According to revTPSS, B2 CsI has a compression modulus of 10 GPa. Experiment gives it a bulk modulus of 12.4 GPa (298 K, adiabatic).

At the PBE+U, Reuss's bound, as under hydrostatic pressure level, triclinic WCuO<sub>4</sub> shows a compression modulus of 38 GPa. As measured, it has a bulk modulus of 139 GPa.

According to rev-vdW-DF2, dhcp La [P63/mmc] has a compression modulus of 27 GPa. Experiment gives La (P63/mmc) a bulk modulus of 26.8 GPa.

At the BEEF-vdW level, AlB2-type TiB2 [P6/mmm] shows a compression modulus of 256 GPa. Experimentally, TiB2 (P6/mmm) has a bulk modulus of 251 GPa (298 K, adiabatic).